Q: What does a mean-field microkinetic model on r²SCAN+rVV10//rev-vdW-DF2 (worse than guessing on published processes) give for the Mo((CH3)3CN)2Cl2/purge/B2H6/purge sequence for thermal ALD of Mo on Mo(110) (doses: 10 Pa for 2 s then 100 Pa for 10 s, with 5 s purges) (remark: this model missed its lab check; the model has no sink for the precursor's carbon, so any that stays limits growth; saturation is unsure, as dense layers rebuild the surface; no growth of Mo, with solid BN favoured; that may be false, as this functional puts deposition too far uphill)?
A: The net Mo growth per cycle (100 °C) is 0.00 atoms/nm².

Task: estimate the harmonic transition-state theory on rev-vdW-DF2 result for the surface reaction CH3CHCH3_ads → CH3CCH3_ads + H_ads on single-crystal W(110) (remark: this method missed its lab check on barriers).
Answer: log10 of the forward rate constant in s⁻¹ (200 °C) 10.0, log10 of the forward rate constant in s⁻¹ (300 °C) 10.5, log10 of the forward rate constant in s⁻¹ (400 °C) 10.9 and log10 of the backward rate constant in s⁻¹ (300 °C, per site at unit coverages) 5.5

Task: estimate the r²SCAN+rVV10 result for the reaction Ti-O + H2O → Ti-OH + H-O of one molecule with one Ti-O bond in amorphous-phase TiSi2O6 (attack on the Ti of an TiO4 unit at one 1.75 Å bond chosen for a low saddle point, leaving O shared by 2 Ti with a bridging angle of 99°) (remark: barely checked against measurements; a learned potential made the glass; other bonds change too; probably about 0.2 eV too low, to judge by coupled cluster on molecules; the search is unsure in glasses with a metal; the attacked bond doesn't fully break).
Answer: activation barrier (from the molecule's lowest state beside the bond) 0.96 eV

Q: What does DFT-r2SCAN give for heavily thallium-doped InAs (F-43m, 1.1×10²¹ dopant atoms/cm³ on 6.25% of the indium sites) (periodically repeated neutral impurity, at the pure host's r2SCAN+rVV10 lattice constants, SOC not included) (remark: not checked against measurements)?
A: The shift of the valence band edge on doping (aligned at the host's cores) is 0.027 eV, the spectral weight kept by the valence band edge is 99 %, the share of the valence band edge on Tl is 1.9 %, the shift of the conduction band edge on doping (aligned at the host's cores) is -0.072 eV, the spectral weight kept by the conduction band edge is 99 % and the share of the conduction band edge on Tl is 4.1 %.

Task: estimate the r²SCAN+rVV10 result for single Bi atom on freestanding pristine monolayer 1H-MoSe2 (adsorbed state, relaxed).
Answer: Bader charge of Bi 0.12 e, Hirshfeld moment of Bi 2.55 μB, net spin moment 3 μB and shortest Bi-Se distance 3.56 Å

Task: estimate the DFT-r2SCAN result for tetragonal (P42/nmc) Hf0.5Zr0.5O2 with Nb on 6.25% of the cation sites and N on 3.12% of the anion sites (stress-free, one quasi-random Hf15Zr15Nb2O62N2 cell) (remark: not checked against measurements; the tetragonal cell has distorted in this method).
Answer: shortest edge of the pseudocubic cell 5.075 Å, middle edge of the pseudocubic cell 5.095 Å and longest edge of the pseudocubic cell 5.237 Å

Q: What does B3LYP-D4/C-PCM with no outer waters give for the neutral complex [Zr(CH4N2O)(OH)4(H2O)] in water (distorted octahedral, singlet, ligand bound by 1 carbonyl O; ligand, in any protonation state: urea)?
A: The O-H bond length of the most positive H is 0.970 Å, the zero-point energy is 356.0 kJ/mol and the coordination number of Zr is 6.

Q: What does r²SCAN+rVV10 give for the reaction Mo(C6H6)2 → Mo(C6H6)* + C6H6 at a full inhibitor layer of acetic acid (bound by AcOH + OH* → C2H3O2* + H2O; 5.4 per nm²) on amorphous Al2O3 with 7.2 OH per nm² (1.11 nm² cell) (remark: not checked against measurements; a structure isn't fully relaxed; one patch of a glass that a learned potential made; the reference layer relaxed to a lower form; the separated products may be too high; the slab has a lower form)?
A: The reaction energy (from the separated reactants to the separated products) is 3.12 eV.